1. β-Si3N4(0001) with 6.0 NH2 and 6.0 NH per nm², reaction N-H* + ZnEt2 → N-ZnEt* + C2H6 (first ligand exchange), 1.50 nm² cell: r²SCAN+rVV10 Bader charge of the reacting N atom at the transition state -1.70 e, Bader charge of the reacting H atom at the transition state 0.38 e, Bader charge of the reacting Zn atom at the transition state 0.93 e, Bader charge of the reacting C atom at the transition state -0.36 e